* LaLuO₂ [R-3m]: DFT (PBEsol) (remark: doubtful) average electron speed at the Fermi level 4.670 10⁵ m/s
* InTi₃ [Pm-3m]: r²SCAN+SOC (remark: doubtful) average electron speed at the Fermi level 2.037 10⁵ m/s
* GaZn₂Ag [P4/mmm]: DFT-LDA (remark: doubtful) average electron speed at the Fermi level 10.04 10⁵ m/s
* CuPd₂V [P4/mmm]: vdW-DF3-opt1 (remark: doubtful) average electron speed at the Fermi level 3.369 10⁵ m/s
* RhMnHf₂ [P4/mmm]: DFT (PBEsol) (remark: doubtful) average electron speed at the Fermi level 3.066 10⁵ m/s
* TiVCrMn [P4mm]: r2SCAN meta-GGA average electron speed at the Fermi level 3.985 10⁵ m/s
* CuPd₃ [Pm-3m]: HSE06 hybrid DFT (remark: doubtful) average electron speed at the Fermi level 4.806 10⁵ m/s
* Y2NiIn [P4/mmm]: DFT-LDA (remark: doubtful) average electron speed at the Fermi level 4.084 10⁵ m/s
* Y2C electride [R-3m]: DFT (PBEsol) average electron speed at the Fermi level 2.289 10⁵ m/s
* RhRuZrHf [F-43m]: DFT (PBEsol) (remark: doubtful) average electron speed at the Fermi level 4.008 10⁵ m/s
* GaPtBa₂ [R3m]: rev-vdW-DF2 (remark: doubtful) average electron speed at the Fermi level 2.553 10⁵ m/s
* ScPo [P6₃/mmc]: DFT (PBEsol) (remark: doubtful) average electron speed at the Fermi level 2.899 10⁵ m/s
* CuPtBa₂ [R3m]: r²SCAN+SOC (remark: doubtful) average electron speed at the Fermi level 3.287 10⁵ m/s
* Pt₂NbMg [P4/mmm]: r2SCAN meta-GGA (remark: doubtful) average electron speed at the Fermi level 6.233 10⁵ m/s
* SnAg₂ [I4/mmm]: HSE06 hybrid DFT (remark: doubtful) average electron speed at the Fermi level 11.71 10⁵ m/s
* VPd [P4/nmm]: r²SCAN+D3(BJ)+SOC (remark: doubtful) average electron speed at the Fermi level 2.916 10⁵ m/s
* CoAgAl2 [P-3m1]: DFT (PBEsol) (remark: doubtful) average electron speed at the Fermi level 4.409 10⁵ m/s
* FeRuTaSc [F-43m]: DFT-LDA (remark: doubtful) average electron speed at the Fermi level 2.816 10⁵ m/s
* IrCr [P4/mmm]: DFT (PBEsol) average electron speed at the Fermi level 4.266 10⁵ m/s
* In₃Te [P4/mmm]: r2SCAN meta-GGA average electron speed at the Fermi level 9.453 10⁵ m/s
* Ti3Ga [Pm-3m]: HISS (remark: doubtful) average electron speed at the Fermi level 3.526 10⁵ m/s
* AgSnBi [I4mm]: HISS (remark: doubtful) average electron speed at the Fermi level 10.73 10⁵ m/s
* ZnAl3 [P4/mmm]: WC (remark: doubtful) average electron speed at the Fermi level 10.42 10⁵ m/s
* PtLa₂Se [R-3m]: DFT (PBEsol) (remark: doubtful) average electron speed at the Fermi level 2.757 10⁵ m/s
* Nb₂C [P-3m1]: BLYP (remark: doubtful) average electron speed at the Fermi level 2.697 10⁵ m/s
* Au2AgAl [P4/mmm]: r²SCAN+D3(BJ) (remark: doubtful) average electron speed at the Fermi level 10.20 10⁵ m/s
* CoMoVTi [F-43m]: r2SCAN meta-GGA (remark: doubtful) average electron speed at the Fermi level 2.371 10⁵ m/s
* CdLi₂Sb [Fm-3m]: DFT-LDA (remark: doubtful) average electron speed at the Fermi level 10.41 10⁵ m/s
* ZnRuHf₂ [P4/mmm]: r2SCAN meta-GGA (remark: doubtful) average electron speed at the Fermi level 3.907 10⁵ m/s
* NiRh₃ [Pm-3m]: r2SCAN meta-GGA (remark: doubtful) average electron speed at the Fermi level 4.727 10⁵ m/s
* SnRa₂ [Fm-3m]: DFT (PBEsol) average electron speed at the Fermi level 1.941 10⁵ m/s, Voigt–Reuss–Hill shear modulus 9.62 GPa, Young's modulus (Voigt–Reuss–Hill average) 24.51 GPa, single-crystal elastic constant C11 37.67 GPa, single-crystal elastic constant C12 8.36 GPa, single-crystal elastic constant C44 7.21 GPa
* RuY₂Ca [P4/mmm]: HSE06 hybrid DFT (remark: doubtful) average electron speed at the Fermi level 4.557 10⁵ m/s